Calculated properties

Compound & Space group & Method & Result \\
\hline
ordered PtGe$_{0.25}$Si$_{0.75}$ & Pm, No. 6 & DFT-PBEsol & d$_{min}$(Ge–first shell) 2.503 Å; distance from germanium to the furthest atom in its first coordination sphere 2.911 Å \\
CrZn$_3$As$_2$Cl$_2$ & Cmm2, No. 35 & MACE-MPA-0 (machine-learned potential) & K$_0$ 38 GPa \\
ordered GaP$_{0.5}$As$_{0.25}$Sb$_{0.25}$ & Pm, No. 6 & PET-OMat-S+D3(BJ) (machine-learned potential) & Debye temperature (elastic) 327.5 K \\
AgFeZrF$_7$ & Cmcm, No. 63 & PBE+U & unit cell dimension a 6.753 Å; lattice constant b 10.54 Å; c lattice constant 8.186 Å \\